crystal; symmetry; system; theory; remark; result
cluster of 5 Ir atoms on α-cristobalite SiO2(101) terminated by 2.4 OSi(CH3)3 and 2.4 OH groups per square nanometer; -; -; r2SCAN+rVV10; "this method missed its lab check; reactions weren't searched for, so a lower one may exist"; energy difference E(surface bonds broken) − E(lowest intact form) -1.50 eV
Zr4CuP; P4/mcc, #124; r2SCAN-optimized geometry; PBEsol + Boltzmann transport with a constant relaxation time; the same calculation in r2SCAN missed its lab check on Hall coefficients for a constant mean free path; "ordinary RH at 295 K (H ∥ a, low-field limit, negative if electron-like) -0.572 ×10⁻¹⁰ m³/C; ordinary weak-field Hall coefficient at 295 K with the field along the c axis (negative for electron-like carriers) 2.64 ×10⁻¹⁰ m³/C; direction-averaged ordinary low-field Hall coefficient RH at 295 K (negative for electrons) 0.497 ×10⁻¹⁰ m³/C"